Computed values

At the PBEsol level, SiO$_{2}$ [C2] (-2% [010] uniaxial strain) shows an energy relative to the unstrained cell of 1.524 meV/atom and a uniaxial stress, positive in tension of -1.330 GPa.
According to PBEsol, ordered Hg$_{0.5}$Zn$_{0.5}$Se$_{0.5}$Te$_{0.5}$ [R3m] (biaxial ε$_{∥}$ = -1%, (10$\bar{1}$0) plane) has an energy relative to the unstrained cell of 1.308 meV/atom and a mean in-plane stress, positive in tension of -0.728 GPa.
At the PBE level, Mg$_{3}$P$_{2}$ [Pn$\bar{3}$m] (biaxial ε$_{∥}$ = +0.75%, (111) plane) shows an energy relative to the unstrained cell of 0.930 meV/atom and a mean in-plane stress, positive in tension of 0.903 GPa.
At the PET-MAD-S 1.6 (machine-learned potential) level, Suzuki phase Li$_{6}$MgF$_{8}$ (biaxial ε$_{∥}$ = +2%, (110) plane) shows an energy relative to the unstrained cell of 2.955 meV/atom and a mean in-plane stress, positive in tension of 2.564 GPa.
According to MACE-MPA-0 (machine-learned potential), MnTe [P6$_{3}$/mmc] (+1% [11$\bar{2}$0] uniaxial strain) (remark: not the ground state) has an energy relative to the unstrained cell of 0.328 meV/atom and a uniaxial stress, positive in tension of 0.438 GPa.
At the MACE-MPA-0 (machine-learned potential) level, cubic SrTiO3 [Pm-3m] (-3% biaxial strain in the (001) plane) shows an energy relative to the unstrained cell of 26.57 meV/atom and a mean in-plane stress, positive in tension of -12.30 GPa.
At the PBE level, LiAgGeO$_{3}$ [Pmm2] (+1% strain along [001], no Poisson relaxation) shows an energy relative to the unstrained cell of -0.050 meV/atom and a uniaxial stress, positive in tension of 0.283 GPa.
According to PET-MAD-S 1.6 (machine-learned potential), Al₈Cu₂PtRu [C222, orthorhombic] (biaxially strained by -0.75% in the (001) plane) has an energy relative to the unstrained cell of 0.965 meV/atom and a mean in-plane stress, positive in tension of -1.378 GPa.
At the PET-OMat-S (machine-learned potential) level, CsRbSnI$_{6}$ [F$\bar{4}$3m] (biaxial ε$_{∥}$ = +1.5%, (111) plane) shows an energy relative to the unstrained cell of 0.891 meV/atom and a mean in-plane stress, positive in tension of 0.176 GPa.
According to CHGNet 0.3.0 (machine-learned potential), ZrWMo4N6 [P3m1] (-1.5% uniaxial strain along [1-100]) has an energy relative to the unstrained cell of 1.405 meV/atom and a uniaxial stress, positive in tension of -2.945 GPa.
According to CHGNet 0.3.0 (machine-learned potential), CsK3Cl4 [Pm-3m] (-1.6% biaxial strain in the (001) plane) has an energy relative to the unstrained cell of 2.166 meV/atom and a mean in-plane stress, positive in tension of -0.619 GPa.
According to PET-MAD-S 1.6 (machine-learned potential), Cs2Rb2Cl3Br [P4mm] (+1.6% biaxial strain in the (100) plane) has an energy relative to the unstrained cell of 1.754 meV/atom and a mean in-plane stress, positive in tension of 0.478 GPa.
At the PET-MAD-S 1.6+D3(BJ) (machine-learned potential) level, TiS3 [P21/m] (-0.75% biaxial strain in the (001) plane) shows an energy relative to the unstrained cell of 0.952 meV/atom and a mean in-plane stress, positive in tension of -1.124 GPa.
At the CHGNet 0.3.0 (machine-learned potential) level, WTiO4 [P-421m] (+4.5% biaxial strain in the (001) plane, other dimensions held) (remark: doubtful: it relaxed to a cell whose proportions differ from the given one's by over 8%) shows an energy relative to the unstrained cell of 35.92 meV/atom and a mean in-plane stress, positive in tension of 10.78 GPa.
At the PET-MAD-S 1.6+D3(BJ) (machine-learned potential) level, CuHFCl [R3m] (under biaxial strain of +2% in the (0001) plane, other dimensions fixed) shows an energy relative to the unstrained cell of 4.042 meV/atom and a mean in-plane stress, positive in tension of 1.865 GPa.
At the LDA level, CaI$_{2}$ [Pnnm] (+1.6% [010] uniaxial strain) shows an energy relative to the unstrained cell of 0.527 meV/atom and a uniaxial stress, positive in tension of 0.288 GPa.
At the PBEsol level, YNbO$_{4}$ [P2$_{1}$] (under biaxial strain of -2.4% in the (100) plane, other dimensions fixed) shows an energy relative to the unstrained cell of 15.88 meV/atom and a mean in-plane stress, positive in tension of -8.613 GPa.
At the PET-MAD-S 1.6+D3(BJ) (machine-learned potential) level, trigonal Se [P3221] (+2% biaxial strain in the (0001) plane) (remark: doubtful: it relaxed to a cell whose proportions differ from the given one's by over 8%) shows an energy relative to the unstrained cell of 1.053 meV/atom and a mean in-plane stress, positive in tension of 0.282 GPa.
According to PET-OMat-S (machine-learned potential), ordered BaCuP$_{0.5}$Sb$_{0.5}$ [P$\bar{6}$m2] (biaxial ε$_{∥}$ = -1%, (0001) plane) has an energy relative to the unstrained cell of 1.813 meV/atom and a mean in-plane stress, positive in tension of -1.089 GPa.
At the MACE-MPA-0 (machine-learned potential) level, NiO [R$\bar{3}$m] (-2.4% [0001] uniaxial strain) shows an energy relative to the unstrained cell of 4.793 meV/atom and a uniaxial stress, positive in tension of -6.394 GPa.
At the Stillinger-Weber (force field) level, ordered ZnS$_{0.5}$Se$_{0.5}$ [P3m1] (biaxial ε$_{∥}$ = +1.6%, (0001) plane) shows an energy relative to the unstrained cell of 4.474 meV/atom and a mean in-plane stress, positive in tension of 2.071 GPa.
At the PBEsol level, hexagonal La$_{2}$O$_{3}$ [P$\bar{3}$m1] (sheared by +2.25% between the [1$\bar{1}$00] and [11$\bar{2}$0] axes) shows an energy relative to the unstrained cell of 1.086 meV/atom and a shear stress of 0.967 GPa.
At the EAM (force field) level, AgAl [R$\bar{3}$m] (-2% [1$\bar{1}$00] uniaxial strain) shows an energy relative to the unstrained cell of 2.244 meV/atom and a uniaxial stress, positive in tension of -2.202 GPa.
According to rigid-ion Morse (force field), ordered Sn$_{0.5}$Ge$_{0.25}$Si$_{0.25}$O$_{2}$ [Pm] (under biaxial strain of +3% in the (001) plane, other dimensions fixed) has an energy relative to the unstrained cell of 29.38 meV/atom and a mean in-plane stress, positive in tension of 14.02 GPa.
At the PBEsol level, Mg$_{2}$TiSiO$_{6}$ [R3] (-1.2% [11$\bar{2}$0] uniaxial strain) shows an energy relative to the unstrained cell of 1.405 meV/atom and a uniaxial stress, positive in tension of -3.804 GPa.
According to PET-OMAD-S (machine-learned potential), CuTlSe$_{2}$ [I$\bar{4}$2d] (biaxial ε$_{∥}$ = -2.25%, (110) plane) has an energy relative to the unstrained cell of 7.096 meV/atom and a mean in-plane stress, positive in tension of -2.004 GPa.
According to MACE-MPA-0 (machine-learned potential), InGa5N4As2 [Cm] (+3% uniaxial strain along [010], other dimensions held) has an energy relative to the unstrained cell of 5.143 meV/atom and a uniaxial stress, positive in tension of 3.429 GPa.
At the EAM (force field) level, W (biaxial ε$_{∥}$ = -1.5%, (001) plane) shows an energy relative to the unstrained cell of 12.73 meV/atom and a mean in-plane stress, positive in tension of -8.617 GPa.
According to SevenNet-l3i5+D3(BJ) (machine-learned potential), Mg3Zn2O5 [R-3m] (+3.38% shear strain between [1-100] and [11-20]) has an energy relative to the unstrained cell of 3.187 meV/atom and a shear stress of 3.161 GPa.
According to SevenNet-l3i5 (machine-learned potential), WMo2N3 [P-6m2] (-3% uniaxial strain along [0001], other dimensions held) has an energy relative to the unstrained cell of 18.53 meV/atom and a uniaxial stress, positive in tension of -19.87 GPa.
According to PBEsol, Na$_{2}$ZnHfO$_{4}$ [C2/m] (sheared by +3.6% between the [010] and [100] axes) has an energy relative to the unstrained cell of 2.090 meV/atom and a shear stress of 1.607 GPa.
At the PET-MAD-S 1.6 (machine-learned potential) level, ordered Mg$_{0.5}$Cd$_{0.25}$Zn$_{0.25}$S [I$\bar{4}$2m] (biaxial ε$_{∥}$ = -1.2%, (001) plane) shows an energy relative to the unstrained cell of 1.231 meV/atom and a mean in-plane stress, positive in tension of -0.741 GPa.